bare Mo(110), Ru atom (bonded to 4 O) of intact adsorbed RuO4, coverage 0.89 per nm² by RPBE ΔSCF on r²SCAN+rVV10 geometries (remark: not checked against measurements; partly dissociated, with a bond stretched by over 18%; at best metastable, as a reacted form is lower; less sure for a transition metal in a compound) -> shift in Ru 3d5/2 core ionisation energy (binding energy plus adsorbate-free surface work function) relative to ruthenium attached to 4 O in RuO4 gas -9.65 eV
pristine RuAl(110), surface Ru atom (bonded to 6 Al and 4 Ru, and to O of the adsorbate; level with the adsorbate-free surface's top heavy atom; one of 4 alike) beside reacted H2O2 (split into 2 × OH (on Al and Ru)), 1.00 nm⁻² coverage by r²SCAN ΔSCF on r²SCAN+rVV10 geometries (remark: its lab check passed, but had no case like this; other products may be lower) -> ΔEB(Ru 3d5/2) relative to the substrate line -0.01 eV, Ru 3d5/2 XPS shift due to initial-state effects, measured from the substrate's own peak 0.11 eV, Ru 3d5/2 XPS shift due to final-state effects, measured from the substrate's own peak -0.12 eV